amorphous In-Ga oxide (In:Ga = 1:2), O atom (bonded to 1 In and 2 Ga; 3.06 Å from the defect) at an O vacancy holding one H (charge -1; as H on metal; the missing O was bonded to 2 In and 1 Ga; nearest metals In at 1.6 Å, Ga at 1.8 Å, In at 2.5 Å, Ga at 3.1 Å and Ga at 3.3 Å) by r²SCAN (remark: such values missed their lab check; a learned potential made the glass; metals trap two of the electrons, and in HSE06 such forms are almost never as stable as charge +1) => quadrupole coupling C_Q of ¹⁷O 5.45 MHz, field-gradient asymmetry η 0.31
monoclinic ZrO2, point defect Os(Zr), charge +1, spin 3/2, about C1 symmetry, nucleus: Os with 6 O at 1.90 to 2.04 Å, part of the defect and with the most spin by PBEsol on HSE06 geometries (remark: transition-metal guests' couplings missed their lab check; much of the isotropic part may be the PAW potential's error; the PAW potential made test molecules' isotropic parts too large; the orbital term is left out, and may be large; the isotropic part lacks core polarization) => isotropic ¹⁸⁹Os hyperfine coupling a -181 MHz
second transition state in the aqueous cleavage of the Si-O bond of Si(CH3)(OH)2-OSiH3 (a cluster model of a low-k organosilicate) by F⁻, 1 further explicit water, etchant at 1 mol/L, associative path; at this point: Si-O breaks by B3LYP-D4/C-PCM => Si-O distance (bond to the leaving group) 2.446 Å, magnitude of the imaginary frequency 101 cm-1
TaN (P-6m2), freestanding 0.72 nm (0001) film, 5 atomic layers, both faces Ta-terminated, with 6.7 H atoms/nm² adsorbed in an ordered layer on the top face, in a competing nonmagnetic state by r²SCAN (remark: not checked against measurements; functionals differ widely on its moments; not relaxed again in its lowest spin state; another spin state competes; the magnetic state may be spurious) => ballistic conductance per cross-sectional area (300 K, current along [11-20]) 0.499 ×10¹⁵ S/m², ballistic conductance per cross-sectional area (300 K, current along [1-100]) 0.504 ×10¹⁵ S/m²
third intermediate in the aqueous cleavage of the Si-O bond of Si(OSiH3)2(O⁻)-OSiH3 (a cluster model of SiO2 in an alkali) by acid hydrolysis with H3O⁺, 3 further explicit waters, etchant at 1 mol/L, associative path; at this point: adduct by B3LYP-D4/C-PCM => Si-O distance (bond to the leaving group) 2.020 Å
Al* + NiCl2* → NiCl* + AlCl* on Al-terminated NiAl(100) by rev-vdW-DF2 (remark: this method puts whole depositions too far uphill) => reaction energy (each species adsorbed separately) 0.16 eV
a P vacancy near the interface of Al2O3 on In-terminated InP(001), 2.0 Å into the InP from interface 1, the upper cation-terminated (001) face of InP against Al2O3, at a site bonded to 4 In by HSE06 (remark: one site in one model; a metastable level; this method missed its lab check) => transition level above valence band of InP (+3/+2) 0.58 eV, transition level below conduction band of InP (+3/+2) 0.74 eV, transition level above valence band of amorphous Al2O3 (+3/+2) 2.31 eV, transition level below conduction band of amorphous Al2O3 (+3/+2) 3.13 eV
uncoated hexagonal La2O3 (0001), ordered monolayer of the sulfonic acid C10H5F17O3S (R-SO3H → RSO3* + H*, R = 1H,1H,2H,2H-perfluorodecyl, H* on a surface anion), coverage 2.99 molecules nm⁻², 2 per surface cell by rev-vdW-DF2 (remark: includes a rearrangement of the surface) => number of gauche bonds in the tails 1 per cell, mean number of bonds to the surface 3 per molecule, mean bond length from the molecule's O to the surface's La 2.70 Å